{"compound": "ordered ZrS₁.₅Te₀.₅", "space_group": "P3m1", "method": "r²SCAN+D3(BJ)", "near-Fermi-level density of states (DOS, window half-width ≈ 0.2 eV) [states/eV per atom]": 0.208}
{"compound": "ScNbIn", "space_group": "I4mm", "method": "DFT-PBEsol", "near-Fermi-level density of states (DOS, window half-width ≈ 0.2 eV) [states/eV per atom]": 1.056, "average electron speed at the Fermi level [10⁵ m/s]": 2.376, "orientationally averaged unscreened plasma frequency [eV]": 3.281, "ωp (basal plane) [eV]": 3.852, "free-carrier plasma energy in the c direction [eV]": 1.620, "(ρλ)_avg over directions [10⁻¹⁶ Ω m²]": 13.64}
{"compound": "Ba1 Sr1 Zn1", "space_group": "P4/mmm", "method": "PET-MAD-S 1.6 (machine-learned potential)", "min. optical phonon freq. at Γ (imag. as negative) [1/cm]": 29.09}
{"compound": "Ba1 Cd1 Te2", "space_group": "I4̄m2", "system": "using the BaCuTe₂ cell parameters", "method": "DFT (r2SCAN)", "near-Fermi-level density of states (DOS, window half-width ≈ 0.2 eV) [states/eV per atom]": 0.120}